## gallium(III) arsenide, substitutional iridium impurity at the gallium site (IrGa)
hybrid DFT (HSE06) results
lowest stable net charge: -1 e

## amorphous Al2O3 on amorphous SiO2, O atom (bonded to 2 Al at 1.73 to 1.74 Å with an angle of 104°; 5.4 Å into the amorphous Al2O3 from the interface) in a stack
hybrid DFT (HSE06) results
remark: one small model of the interface
ground-state intrinsic atomic orbital charge q_IAO of O: -0.93 e

## gaseous La(allyl)3
PBE0-D3(BJ) results
closest La-C separation between the central atom and its ligands: 2.650 Å
largest La-C separation between central La and a ligand C: 2.761 Å
IAO partial charge of the central La atom: 1.11 e
q_Bader(La), central atom: 1.82 e

## gas-phase reaction In(NCO)3 → In(NCO)2 + NCO
a collision-limit estimate on r²SCAN-D4//PBE0-D3(BJ) results
remark: not checked against measurements
log10 of an upper bound on the high-pressure rate constant in s⁻¹ at 200 °C: -16.8
log10 of an upper bound on the high-pressure rate constant in s⁻¹ at 300 °C: -10.6
log10 of an upper bound on the high-pressure rate constant in s⁻¹ at 400 °C: -6.2